Compound; Case; Theory; Remark; Result
wurtzite Al₀.₆₇Sc₀.₃₃N(0001) film sandwiched between Ta-terminated TaN(111) electrodes under short-circuit conditions; 8 cation planes thick, ordered alloy with zigzag chains of the rarer cation, rock-salt TaN strained to fit the film, abrupt single-domain model, polarized from bottom to top, with one N moved from the film's outermost layer into the electrode at the top interface, one per 55 Å², neutral cell, planes counted from the interface that the polarization points away from; r²SCAN+rVV10; "not checked against measurements; the electrode is strained by up to 5.4%; an electrode reconstructed; the defect may be spread over several sites"; "mean cation Bader charge in cation plane 7 2.09 e; mean cation Bader charge in cation plane 8 1.66 e"
a shorted capacitor of polar (Pca21) HfO2 (001) between Ti-ended TiN(111) electrodes; 8 cation planes thick, rock-salt TiN strained to fit the film, abrupt single-domain model, polarization counted from cubic fluorite, with 1 O removed for each outermost cation at its top interface, polarized toward the top interface, planes counted from the interface that the polarization points away from; r²SCAN+rVV10; not checked against measurements; "mean cation Bader charge in cation plane 7 2.61 e; mean cation Bader charge in cation plane 8 1.08 e"
a shorted capacitor of polar (Pca21) Hf0.5Zr0.5O2 (001) between V(110) electrodes; 8 cation planes thick, ordered alloy, bcc V strained to fit the film, abrupt single-domain model, polarization counted from cubic fluorite, polarized from bottom to top, with one O moved from the film's outermost layer into the electrode at the top interface, one per 79 Å², neutral cell, planes counted from the interface that the polarization points away from; r²SCAN+rVV10; not checked against measurements; "mean cation Bader charge in cation plane 7 2.65 e; mean cation Bader charge in cation plane 8 1.99 e"
a shorted capacitor of polar (Pca21) Hf0.5Zr0.5O2 (001) between W(110) electrodes; 8 cation planes thick, ordered alloy, bcc W strained to fit the film, abrupt single-domain model, polarization counted from cubic fluorite, with Nb in place of the metal of the electrode's first plane at its top interface, polarized away from the top interface, planes counted from the interface that the polarization points away from; r²SCAN+rVV10; not checked against measurements; "mean cation Bader charge in cation plane 7 2.66 e; mean cation Bader charge in cation plane 8 2.27 e"
a shorted capacitor of wurtzite Al0.75Y0.25N (0001) between Co(0001) electrodes; 8 cation planes thick, ordered alloy with zigzag chains of the rarer cation, hcp Co strained to fit the film, abrupt single-domain model, planes counted from the interface that the polarization points away from; r²SCAN+rVV10; not checked against measurements; "mean cation Bader charge in cation plane 7 2.28 e; mean cation Bader charge in cation plane 8 2.13 e"
shorted FeCAP made of (001)-oriented Pca21 Hf₀.₅Zr₀.₅O₂ and (111)-oriented, tantalum-terminated TaN electrodes; 8 cation planes thick, ordered alloy, rock-salt TaN strained to fit the film, abrupt single-domain model, polarization counted from cubic fluorite, with 1/2 O added for each outermost cation at its top interface, polarized toward the top interface, planes counted from the interface that the polarization points away from; r²SCAN+rVV10; "not checked against measurements; an electrode reconstructed"; "mean cation Bader charge in cation plane 7 2.66 e; mean cation Bader charge in cation plane 8 2.42 e"
tetragonal P4mm PbTiO₃(001) ferroelectric capacitor with Pt(001) electrodes under short-circuit boundary conditions; 17-cation-layer film ending in PbO, fcc Pt coherently strained to the film, sharp interfaces, monodomain, Ba substituted for every outermost cation at the top interface, polarization directed away from the top interface, plane 1 at the interface the polarization points away from; r²SCAN+rVV10; not checked against measurements; "mean cation Bader charge in cation plane 7 1.43 e; mean cation Bader charge in cation plane 8 2.29 e; mean cation Bader charge in cation plane 9 1.43 e; mean cation Bader charge in cation plane 10 2.29 e; mean cation Bader charge in cation plane 11 1.43 e; mean cation Bader charge in cation plane 12 2.29 e"
wurtzite Ga₀.₆₇Sc₀.₃₃N(0001) film sandwiched between Al-terminated RhAl(001) electrodes under short-circuit conditions; 8 cation monolayers, ordered supercell with zigzag chains of the less abundant cation, CsCl-type RhAl strained to match the film in-plane, atomically abrupt single-domain model, layers indexed from the P-tail interface; r²SCAN+rVV10; not checked against measurements; "mean cation Bader charge in cation plane 7 1.69 e; mean cation Bader charge in cation plane 8 1.15 e"
tetragonal P4mm KNbO₃(001) ferroelectric capacitor with Pt(001) electrodes under short-circuit boundary conditions; 16 cation planes, bottom interface NbO₂-terminated, top interface KO-terminated, fcc Pt electrodes taking the film's in-plane lattice constant, abrupt single-domain, final polarization toward the top from spontaneous switching of the opposite starting polarity, planes counted from the bottom; r²SCAN+rVV10; not checked against measurements; "mean cation Bader charge in cation plane 7 2.84 e; mean cation Bader charge in cation plane 8 0.83 e; mean cation Bader charge in cation plane 9 2.85 e; mean cation Bader charge in cation plane 10 0.83 e; mean cation Bader charge in cation plane 11 2.84 e; mean cation Bader charge in cation plane 12 0.83 e"
short-circuited capacitor of wurtzite Al₀.₆₇Sc₀.₃₃N (0001) between a Mo(110) bottom electrode and an Al(111) top electrode; 8 cation planes thick, ordered alloy with zigzag chains of the rarer cation, bcc Mo and fcc Al strained to fit the film, abrupt single-domain model, polarized toward the top interface, planes counted from the interface that the polarization points away from; r²SCAN+rVV10; not checked against measurements; "mean cation Bader charge in cation plane 7 2.23 e; mean cation Bader charge in cation plane 8 2.05 e"
wurtzite Ga₀.₆₇Sc₀.₃₃N(0001) film sandwiched between two Pd(111) electrodes under short-circuit boundary conditions; abrupt-interface single-domain slab with 8 cation planes, minority cations forming ordered zigzag chains, film lattice imposed in plane on fcc Pd, polarization directed toward higher plane numbers; r²SCAN+rVV10; not checked against measurements; "mean cation Bader charge in cation plane 7 1.70 e; mean cation Bader charge in cation plane 8 1.54 e"
a shorted capacitor of polar (Pca21) ZrO2 (001) between Mo(110) electrodes; 8 cation planes thick, bcc Mo strained to fit the film, abrupt single-domain model, polarization counted from cubic fluorite, with 1/2 H added for each outermost cation at its top interface, polarized toward the top interface, planes counted from the interface that the polarization points away from; r²SCAN+rVV10; not checked against measurements; "mean cation Bader charge in cation plane 7 2.67 e; mean cation Bader charge in cation plane 8 2.35 e"
shorted FeCAP made of (001)-oriented Pca21 HfO₂ and (100)-oriented, oxygen-terminated RuO₂ electrodes; 8 cation planes thick, rutile RuO2 strained to fit the film, abrupt single-domain model, polarization counted from cubic fluorite, polarized from bottom to top, with one O moved from the film's outermost layer into the electrode at the bottom interface, one per 79 Å², neutral cell, planes counted from the interface that the polarization points away from; r²SCAN+rVV10; "not checked against measurements; an electrode reconstructed"; "mean cation Bader charge in cation plane 7 2.65 e; mean cation Bader charge in cation plane 8 2.61 e"
shorted FeCAP made of (001)-oriented Pca21 Hf₀.₅Zr₀.₅O₂ and (100)-oriented, oxygen-terminated IrO₂ electrodes; 8 cation planes thick, ordered alloy, rutile IrO2 strained to fit the film, abrupt single-domain model, polarization counted from cubic fluorite, with 1 O removed for each outermost cation at its top interface, polarized away from the top interface, planes counted from the interface that the polarization points away from; r²SCAN+rVV10; "not checked against measurements; an electrode reconstructed"; "mean cation Bader charge in cation plane 7 2.66 e; mean cation Bader charge in cation plane 8 2.62 e"
a shorted capacitor of wurtzite AlN (0001) between RhAl(110) electrodes; 8 cation planes thick, CsCl-type RhAl strained to fit the film, abrupt single-domain model, polarized from bottom to top, with one N vacancy in the outermost layer at the top interface, one per 83 Å², neutral cell, planes counted from the interface that the polarization points away from; r²SCAN+rVV10; "not checked against measurements; the electrode is strained by up to 6.4%"; "mean cation Bader charge in cation plane 7 2.33 e; mean cation Bader charge in cation plane 8 2.12 e"
a shorted capacitor of tetragonal (P4mm) PbTiO3 (001) between VN(001) electrodes; 16 cation planes thick, ending in TiO2 below and PbO above, rock-salt VN strained to fit the film, abrupt single-domain model, polarized toward the top interface, planes counted from the interface that the polarization points away from; r²SCAN+rVV10; "not checked against measurements; the electrode is strained by up to 5.3%"; "mean cation Bader charge in cation plane 7 2.29 e; mean cation Bader charge in cation plane 8 1.43 e; mean cation Bader charge in cation plane 9 2.29 e; mean cation Bader charge in cation plane 10 1.43 e; mean cation Bader charge in cation plane 11 2.29 e; mean cation Bader charge in cation plane 12 1.43 e"
shorted capacitor of polar (Pca21) Hf0.5Zr0.5O2 (001) on Ti-ended TiN(111) and under RuAl(110); 8 cation planes thick, ordered alloy, rock-salt TiN and CsCl-type RuAl strained to fit the film, abrupt single-domain model, polarization counted from cubic fluorite, polarized toward the top interface, planes counted from the interface that the polarization points away from; r²SCAN+rVV10; not checked against measurements; "mean cation Bader charge in cation plane 7 2.66 e; mean cation Bader charge in cation plane 8 2.33 e"